Calculated properties

Task: estimate the HSE06 + one-dimensional multiphonon theory result for B on Si's site next to Mg on Si's site in 4H-SiC in P63mc (on the quasi-cubic site of Si and the quasi-cubic site of Si, net spin 2 μB at charge -1 and 1 μB at charge -2) (remark: the spin is unsure; from an extrapolated curve; other routes probably dominate; such values missed their lab check badly, and real capture can be far faster).
Answer: hole-capture cross section of the -2 charge state at 300 K, direct multiphonon process 1.6e-15 cm², hole-capture cross section of the -2 charge state at 150 K, direct multiphonon process 2.5e-15 cm², hole-capture cross section of the -2 charge state at 450 K, direct multiphonon process 1.7e-15 cm², Cp (300 K, direct multiphonon capture, defect charge q = -2 before capture) 1.5e-08 cm³/s and local Arrhenius activation energy of the cross-section for capturing a hole at charge -2, near 300 K 0.00 eV